Simulation summary

Q: What does ωB97M-V with measured sublimation enthalpies and rev-vdW-DF2's formation energy of the solid give for the reaction 1/2 Co2(CO)8(g) + 2 SiH4(g) → CoSi2(s) + 4 CO(g) + 4 H2(g) (remark: this method missed its lab check)?
A: The reaction enthalpy ΔH at T = 298 K is -1.37 eV.

Q: What does ωB97M-V with measured sublimation enthalpies and rev-vdW-DF2's formation energy of the solid give for the reaction Nb(CH3O)5(g) + 8 SiH2I2(g) → NbSi2(s) + 5 SiI3OCH3(g) + SiH3I(g) + 13/2 H2(g) (remark: this method missed its lab check)?
A: The reaction enthalpy ΔH at T = 298 K is -4.45 eV.

Q: What does CCSD(T) with measured sublimation enthalpies and rev-vdW-DF2's formation energy of the solid give for the reaction TiCl4(g) + 3/2 [AlCl3]2(g) + 13/2 H2(g) → Al3Ti(s) + 13 HCl(g)?
A: The reaction enthalpy ΔH at T = 298 K is 13.98 eV.

Task: estimate the ωB97M(2) with measured sublimation enthalpies result for the reaction Ir(cod)Cp(g) + 7/6 HCHO(g) → Ir(s) + 17/6 CpH(g) + 7/6 H2O(g) (cod: 1,5-cyclooctadiene) (remark: the same calculation in ωB97M-V missed its lab check).
Answer: reaction enthalpy ΔH at T = 298 K 1.00 eV

Task: estimate the ωB97M-V with measured sublimation enthalpies result for the reaction Ru(MeCp)2(g) + 12 (CH3)2NNH2(g) → Ru(s) + 12 CH3NCH2(g) + 12 HCN(g) + 19 H2(g) (remark: this method missed its lab check).
Answer: reaction enthalpy ΔH at T = 298 K 16.68 eV

Task: estimate the CCSD(T) with measured sublimation enthalpies result for the reaction Mo(N(CH3)2)4(g) + 20/3 O3(g) → Mo(s) + 8 CO2(g) + 12 H2(g) + 4 NO(g).
Answer: reaction enthalpy ΔH at T = 298 K -40.28 eV

Task: estimate the ωB97M(2) with measured sublimation enthalpies result for the reaction 2 WOF4(g) + 3 SiCl4(g) + 6 H2(g) → W(s) + WO2F2(g) + 3 SiF2(g) + 12 HCl(g) (remark: the same calculation in ωB97M-V missed its lab check).
Answer: reaction enthalpy ΔH at T = 298 K 9.08 eV

Q: What does ωB97M(2) with measured sublimation enthalpies and rev-vdW-DF2's formation energy of the solid give for the net ALD reaction MoF5(g) + 13/2 SiH2I2(g) → MoSi2(s) + 13/2 H2(g) + 13/4 SiI4(g) + 5/4 SiF4(g) (remark: the same calculation in ωB97M-V missed its lab check)?
A: The reaction enthalpy ΔH at T = 298 K is -8.83 eV.

Task: estimate the ωB97M(2) with measured sublimation enthalpies result for the reaction Rh(acac)3(g) + 24 H2O(g) → Rh(s) + 15 CO2(g) + 69/2 H2(g) (acac: acetylacetonate) (remark: the same calculation in ωB97M-V missed its lab check).
Answer: reaction enthalpy ΔH at T = 298 K 10.24 eV

Task: estimate the ωB97M(2) with measured sublimation enthalpies and rev-vdW-DF2's formation energy of the solid result for the reaction 1/2 [Al(N(CH3)2)3]2(g) + RhCp(CO)2(g) → RhAl(s) + CpH(g) + 3 CH3NCH2(g) + 2 CO(g) + H2(g) (remark: the same calculation in ωB97M-V missed its lab check).
Answer: reaction enthalpy ΔH at T = 298 K 4.13 eV

Q: What does ωB97M-V with measured sublimation enthalpies and rev-vdW-DF2's formation energy of the solid give for the reaction Ti(N(CH3)2)3Cp(g) + 2/3 Si3H8(g) → TiSi2(s) + 3 CH3NCH2(g) + 5/2 C2H4(g) + 5/3 H2(g) (remark: this method missed its lab check)?
A: The reaction enthalpy ΔH at T = 298 K is 2.55 eV.

Q: What does ωB97M-V with measured sublimation enthalpies and rev-vdW-DF2's formation energy of the solid give for TaI5(g) + 13/4 SiH2I2(g) → TaSi2(s) + 5/4 SiI4(g) + 13/2 HI(g) (remark: this method missed its lab check)?
A: The reaction enthalpy ΔH at T = 298 K is 1.60 eV.

Q: What does ωB97M(2) with measured sublimation enthalpies and rev-vdW-DF2's formation energy of the solid give for the reaction 3 Mo(CO)6(g) + 2 SiHCl3(g) → Mo3Si(s) + SiCl4(g) + 18 CO(g) + 2 HCl(g) (remark: the same calculation in ωB97M-V missed its lab check)?
A: The reaction enthalpy ΔH at T = 298 K is 9.34 eV.